DFT results

Task: estimate the r2SCAN result for the point defect Y_Ba (13-fold site) in Ba2LaRh (#129) (1 out of 16) (remark: doubtful: the cells may be in different spin or electronic states, so their differences needn't come from the stated change).
Answer: unit-cell parameter c 20.01 Å and change in average atomic volume -0.719 %

Q: What does PBEsol give for ZrTiZnSi (#22)?
A: The unit-cell parameter c is 7.736 Å, the calculated density is 6.058 g cm⁻³, the mean NN distance is 2.804 Å and the average distance from Si to its 12 nearest neighbors is 2.826 Å.

Q: What does r2SCAN give for a B substitutional on Cu in stannite-type Cu$_2$HgGeS$_4$ (sublattice concentration 1/8)?
A: The unit-cell parameter c is 10.54 Å, the doped-site bond distance d_avg, averaged over the 4 nearest neighbours is 1.951 Å and the change in average atomic volume is 0.050 %.

Q: What does r2SCAN give for the point defect Te_Cu (site 1 of 2) in tetragonal Cu3AsS4 (1 out of 12)?
A: The unit-cell parameter c is 10.91 Å, the doped-site bond distance d_avg, averaged over the 4 nearest neighbours is 2.595 Å and the change in average atomic volume is 4.144 %.